DFT results

CsCl-type LaTl [Pm3̄m], (221) surface plane by r²SCAN+rVV10 → work function Φ 3.25 eV
Zn₄HfTe₆ [P3̄m1], (0001) surface plane by r2SCAN meta-GGA → work function Φ 6.16 eV
LiSrCu [C2/m], (100) surface by r2SCAN meta-GGA → work function Φ 2.80 eV
Mo5Ge3 [I4/mcm], (001) surface by r2SCAN meta-GGA → work function Φ 4.32 eV
TaAg6Al2 [I4/mmm], (109) surface by r2SCAN meta-GGA → work function Φ 4.50 eV
VRe₂ [I4/mmm], (001) surface plane by r2SCAN meta-GGA → work function Φ 3.20 eV
TaMoTe2S2 [P-3m1], (0001) surface by r²SCAN+rVV10 → work function Φ 6.01 eV
Hf₈ON₂ [C2/m], (111) surface plane by r2SCAN meta-GGA → work function Φ 3.32 eV
Zr₃Si [P4₂/n], (101) surface plane by r2SCAN meta-GGA → work function Φ 3.50 eV
Hf₃C₂Te₂ [R3̄m], (0001) surface plane by r²SCAN+D4 → work function Φ 4.56 eV
ScMgCu4 [F-43m], (100) surface by r2SCAN meta-GGA → work function Φ 3.94 eV
GaTh₂N₂ [P4/nmm], (001) surface plane by DFT-LDA → work function Φ 4.69 eV